Calculated properties

fluorinated (-111) surface of monoclinic HfO₂ with 18.3 F atoms per nm², surface Hf atom (bonded to 4 F and 4 O, and to N of the adsorbate; 2.5 Å below the adsorbate-free surface's top heavy atom) beside intact adsorbed benzotriazole, areal coverage of 0.76 per square nanometer by HSE06 ΔSCF on r2SCAN+rVV10 geometries (remark: its lab check passed, but had no case like this; the surface is metastable, as it has a lower form; its calibration, in a metal, may not carry over; a bond of the surface opens; less sure for a transition metal in a compound) → Hf 4f7/2 binding energy (referenced to the vacuum level of the adsorbate-free surface, calibrated to one measured line) 24.99 eV
O vacancy with added Se near the amorphous SiO₂/amorphous InGaZnO₄ interface, at a depth of 1.3 Å in amorphous InGaZnO₄ from interface 1 by r²SCAN (remark: one site in one model; the glass itself may hold the carrier; includes a wider rearrangement of the stack; an unsure charge correction; the same calculation in HSE06 missed its lab check) → (+4/+2) charge transition level above the VBM of amorphous InGaZnO₄ 1.04 eV, (+4/0) charge transition level above the VBM of amorphous InGaZnO₄ 1.03 eV
TiB₂ (titanium diboride) [P6/mmm], Ga diffusion by exchange with a vacancy, replacing titanium, with a titanium-site vacancy as its partner by PBEsol on r2SCAN geometries (remark: not checked against measurements; may not be converged with the cell's size) → solute–vacancy binding enthalpy at 0 K (positive when the pair is bound) 0.18 eV
Cl/Si(100)-(2×1) (1 ML, one Cl per dimer atom), C atom (in C2H2; bonded to H and C, and to Si of the surface) of reacted C2H2 (turned into C2H2Cl (with Cl from the slab, on Si)), areal coverage of 0.85 per square nanometer by PBEsol ΔSCF on r2SCAN+rVV10 geometries (remark: not checked against measurements; other products may be lower) → C 1s XPS chemical shift vs. C bonded to both H and C in the free C₂H₂ molecule -2.27 eV
aqueous cleavage of the Ge-Ge bond of GeH3-GeH3 (a cluster model of germanium) by NH2O⁻, direct reaction in 1 M etchant without forming an adduct, 3 extra explicit solvent waters by ωB97M-V/C-PCM//B3LYP-D4 (remark: this method missed its lab check; the vibrations don't confirm a saddle) → TS1 Gibbs energy minus the sum of the isolated reactant Gibbs energies (Ge-O formation, Ge-Ge scission, T = 25 °C) 80.8 kJ mol⁻¹
wurtzite AlN [P63mc], Sc on Al's site next to Si on Al's site, charge 0, spin 1/2, about C1 symmetry, nucleus: Al with 4 N at 1.86 to 1.91 Å, 5.29 Å from the atom with the most spin by r2SCAN on HSE06 geometries (remark: the isotropic part lacks core polarization) → ²⁷Al Fermi contact coupling A_iso 33.4 MHz, ²⁷Al anisotropic hyperfine constant b (A∥ = a + 2b) 1.57 MHz
the reaction 2 Ti(N(CH3)2)2Cl2(g) + 2 SiH4(g) → TiSi2(s) + TiCl4(g) + 4 CH3NCH2(g) + 6 H2(g) by CCSD(T) with measured sublimation enthalpies and rev-vdW-DF2's formation energy of the solid → ΔrH(298 K) 4.79 eV
the gas-phase protolysis Mo(CH2CHCH2)4 + HCl → Mo(CH2CHCH2)3Cl + CH3CHCH2 by transition-state theory with Eckart tunneling on ωB97M-V//ωB97X-D3(BJ) (remark: this method missed its lab check on rates) → log10 of the per-collision reaction probability at 100 °C in the high-pressure limit -15.6, log10 of the per-collision reaction probability at 200 °C in the high-pressure limit -13.1, log10 of the per-collision reaction probability at 300 °C in the high-pressure limit -11.4, log10 of the per-collision reaction probability at 400 °C in the high-pressure limit -10.2
hexagonal lanthanum sesquioxide [P-3m1], C on the O site (C_O), spin magnetic moments of 1 and 2 μB in charge states +3 and +2, respectively, metastable in charge state +2 by DD-r2SCAN (remark: one charge is never the lowest (negative U); from an extrapolated curve; such barriers missed their lab check, and real ones can be far lower) → classical activation energy for electron capture at charge +3, from the CC diagram 0.04 eV
MoC (molybdenum monocarbide) [P-6m2], cleavage fracture on (0001) planes, isotypic with WC, step-containing separation plane, surface cell 5.82 Å × 5.82 Å, γ = 60° by PBEsol on rescaled r2SCAN geometries (remark: not checked against measurements) → relaxed cleavage energy (sum over both faces, most stable structure found in r2SCAN) 7.18 J m-2
an O vacancy near the interface of amorphous Al2O3 on β-Ga2O3(-201), 1.1 Å into the β-Ga2O3 from interface 1, at a site bonded to 3 Ga by r²SCAN (remark: one site in one model; a metastable level in HSE06; not converged with the cell's size; the same calculation in HSE06 missed its lab check) → (+2/+1) charge transition level above the VBM of β-Ga₂O₃ 1.73 eV
hafnon (hafnium(IV) silicate), pair made of F on the O site and interstitial H (F_O–Hᵢ), charge +1, spin 1/2, about C1 symmetry, nucleus: O with 1 Si at 1.64 Å, 1 H at 1.82 Å and 2 Hf at 2.14 to 2.29 Å, 1.82 Å from the atom with the most spin by r2SCAN on HSE06 geometries (remark: this charge is never the stable one) → CQ(¹⁷O) -2.24 MHz, atomic spin population (Voronoi partitioning) 0.123 electrons
gas-phase oxidative addition RhCp(CO) + H2S → RhHCp(SH)(CO) by ωB97X-D3(BJ) → 298 K reaction entropy at 1 bar -156.8 J/(mol K), zero-point energy correction to the reaction enthalpy 12.4 kJ mol⁻¹
CuInP2S6-type monolayer of CuGaP2Se6 at the transition state of uniform reversal with its dipole opposite to the polar form's, polar state with its dipole up, applied field given as D/ε0, vertical, positive upward, ions clamped by DFT-LDA (remark: not checked against measurements) → energy relative to its polar form at 2 V/nm 41.94 meV per 10-atom cell
amorphous In-Ga-Zn-O (In:Ga:Zn = 3:1:1), In atom (bonded to 4 O and 1 H; to 5 O without the defect; 1.83 Å from the defect) at an O vacancy holding two H (charge 0; as two H on metals; the missing O was bonded to 4 In; nearest metals In at 2.1 Å, In at 2.2 Å, In at 2.4 Å, In at 2.6 Å and In at 3.8 Å) by r²SCAN (remark: such values missed their lab check, which had only other elements; a learned potential made the glass; the structure isn't a minimum in HSE06) → nuclear quadrupole interaction constant C_Q(¹¹⁵In) 245 MHz, EFG tensor asymmetry 0.06
amorphous In-Ga-Zn-O (In:Ga:Zn = 1:1:2), Zn atom (neighbours O at 1.94, 1.97 and 2.06 Å; H at 1.85 Å; nearest metal In at 2.97 Å; 1.85 Å from the defect) at an O vacancy holding one H (charge -1; as H on metal; the missing O was bonded to 2 In and 2 Zn; nearest metals Zn at 1.7 Å, Zn at 2.0 Å, In at 2.1 Å, In at 2.1 Å and In at 3.1 Å) by r²SCAN (remark: not checked against measurements; a learned potential made the glass; it may ionize in a larger cell; metals trap two of the electrons, and in HSE06 such forms are almost never as stable as charge +1; without the cell's charged background, about 0.2 eV higher per unit of positive charge; with the core hole its sign may differ) → initial-state Zn 1s core-level shift (CLS) from the mean Zn binding energy in the defect-free film 0.91 eV, initial-state Zn 1s core-level binding energy shift relative to the same atom in the defect-free structure 0.28 eV
F-covered Rh(111) at a coverage of 1.3 F atoms/nm², starting from the clean surface, reaction 1/2 F2(g) → F(surface), 0.75 nm² supercell by rev-vdW-DF2//r2SCAN+rVV10 (remark: r2SCAN+rVV10 missed its lab check; its electronic state is in doubt; r2SCAN+rVV10's magnetism here may be an artefact) → mean reaction energy between zero coverage and this coverage -2.58 eV
Si₃H₈ on Si-terminated tetragonal WSi₂(112) with 14.5 preadsorbed F atoms per nm², supercell area of 1.24 nm² by rev-vdW-DF2 (remark: the surface itself rearranges; the layer rearranges into a lower form than its reference; the layer has a lower arrangement that the search missed; may include a further rebuilding of the surface) → sum of net atomic Bader charges over the adsorbate 0.06 e, adsorption-induced work function change -0.06 eV, ω_max of the adsorbate (harmonic) 2167 1/cm
amorphous ternary oxide containing gallium and zinc in a mole ratio of 2 to 1, O atom (bonded to 3 Ga; 3.94 Å from the defect) at interstitial H (charge -1; as a hydroxyl; nearest metals Ga at 2.4 Å, Ga at 2.5 Å, Ga at 2.6 Å, Ga at 2.8 Å and Zn at 3.0 Å) by r²SCAN (remark: such values missed their lab check; a learned potential made the glass; metals trap two of the electrons; includes a lasting rearrangement of the glass) → C_Q(¹⁷O) 6.56 MHz, EFG tensor asymmetry 0.35
(0001) LaF₃, ligand transfer F* + Al(CH3)3 → CH3* + AlF(CH3)2, which hands CH3 to a top La atom (originally bonded to 9 F; already with 2 CH3 in place of as many F), 1.33 nm² supercell by ωB97M-V//r2SCAN+rVV10 (remark: not checked against measurements; the ligand ends on another atom) → ΔE_rxn (separated reactants → separated products) 0.83 eV, desorption energy (E_des) of the gas-phase product 1.12 eV
1T-hafnium(IV) sulfide [P-3m1], Pd on the Hf site (Pd_Hf) by r2SCAN+rVV10 (remark: the spin is unsure) → unpaired electron count at charge 0 0.0
amorphous In-Ga oxide (In:Ga = 1:1), O atom (bonded to 2 In and 1 Ga at 1.87 to 2.12 Å), defect-free, quenched sample 8 by LAK on r2SCAN geometries (remark: such values missed their lab check; a learned potential made the glass) → C_Q(¹⁷O) 5.93 MHz
gas-phase oxygen transfer Pt(acac)2 + N2O → PtO(acac)2 + N2, acac: acetylacetonate by ωB97M-V//ωB97X-D3(BJ) (remark: this method missed its lab check on activation energies; a far lower saddle may exist) → enthalpy of activation at 298 K (singlet pathway, from separated reactants) 191.5 kJ mol⁻¹
gas-phase ion-pair formation e⁻ + SbH(tBu)2 → Sb(tBu)2⁺ + H⁻ + e⁻ by PBE0-D3(BJ)//ωB97X-D3(BJ) (remark: not checked against measurements) → thermodynamic threshold energy at 0 K 9.08 eV
adsorbate-free Ir(111) surface, ordered monolayer of the carboxylic acid C8H8O2 (R-COOH → RCOO* + ½ H2, R = benzyl), surface density 3.93 molecules per nm², 2 in each cell by r2SCAN+rVV10 on rev-vdW-DF2 geometries (remark: not checked against measurements; a thicker slab probably binds a little more strongly) → ΔE_rxn per molecule (vs uncoated surface + gas, negative if favourable) -1.61 eV
amorphous ternary oxide containing indium and gallium in a mole ratio of 1 to 2, O atom (bonded to 2 In and 1 Ga; 3.76 Å from the defect) at interstitial H (charge +1; as a hydroxyl; nearest metals Ga at 2.4 Å, In at 2.6 Å, Ga at 3.1 Å, Ga at 3.2 Å and In at 3.2 Å) by r²SCAN (remark: such values missed their lab check; a learned potential made the glass; includes a lasting rearrangement of the glass) → C_Q(¹⁷O) 6.10 MHz, EFG tensor asymmetry 0.57
XeF2 adsorbed on Ge(100)-(2×1), with one OH and one H on each dimer, and every OH on the same side of the row, coverage 0.78 per nm², intact by r2SCAN+rVV10 (remark: at best metastable, as a reacted form is lower in r2SCAN+rVV10) → adsorbate charge state from Bader charge analysis (net charge, electron gain negative) -0.02 e, shift in the local vacuum level above the surface upon adsorption 0.15 eV
amorphous In₂O₃, In atom (bonded to 6 O at 2.05 to 2.46 Å), sample 7, generated by quenching, no defect introduced by r2SCAN with semicore states (remark: such values missed their lab check, which had only other elements; a learned potential made the glass; the sign means little, as η is near 1) → nuclear quadrupole interaction constant C_Q(¹¹⁵In) -128 MHz
elementary step Al(CH₃)₃* → Al(CH₃)₂* + CH₃* on NiAl(110) (Al/Ni termination) precovered with 3.2 PF₃ per nm², supercell area of 0.94 nm² by r2SCAN+rVV10//rev-vdW-DF2 (remark: the same calculation in rev-vdW-DF2 missed its lab check on clean surfaces' barriers; it may split as it lands) → intrinsic activation energy of the surface step, from the adsorbed reactant 0.03 eV
zinc-blende ZnSe [F-43m], selenium divacancy (V_Se–V_Se), defect charge of +2 by r²SCAN (remark: such values missed their lab check, which had only other elements) → initial-state chemical shift of the selenium 3d binding energy for one atom 4.0 Å from the centre of the defect, referenced to the perfect lattice 0.92 eV, initial-state chemical shift of the zinc 2p binding energy, referenced to the perfect host, for the atom with the 3rd highest value among 3 distinct kinds located 4.1 Å from the centre of the defect 0.41 eV, Zn 2p BE shift vs. defect-free bulk in the initial-state approximation (single atom 4.1 Å from the defect centre, 2nd highest in value of 3 environments at this distance) 0.95 eV, initial-state Zn 2p BE shift vs. pristine bulk (one atom at 4.1 Å from the defect center, highest-valued of 3 distinct environments there) 1.04 eV, initial-state chemical shift of the zinc 2p binding energy for one atom 4.2 Å from the centre of the defect, referenced to the perfect lattice 1.16 eV, ΔEB(Zn 2p) relative to the perfect crystal (initial state, mean of 2 atoms 4.4 Å from the defect centre) 0.43 eV
rhombohedral aluminium trifluoride, Nb on the Al site (Nb_Al) by r2SCAN with HSE06 band edges (remark: less sure for a partly filled d or f shell; an unsure finite-size correction; the host's gap may be too narrow) → double donor level (2+/+) above Ev 3.89 eV, double donor level (2+/+) below Ec 6.63 eV
bare Cu(111) slab, C atom (in CH3Cd; bonded to 3 H and Cd) of reacted CdMe2 (split into CH3Cd (on Cu) and CH3 (on Cu)), areal coverage of 1.14 per square nanometer by r2SCAN ΔSCF on r2SCAN+rVV10 geometries (remark: its lab check passed, but had no case like this; other products may be lower; the hole is probably overscreened in this small cell; a charge-transfer final state, so the main line may lie higher) → EB(C 1s) (EF = 0, calibrated to one experimental line) 283.09 eV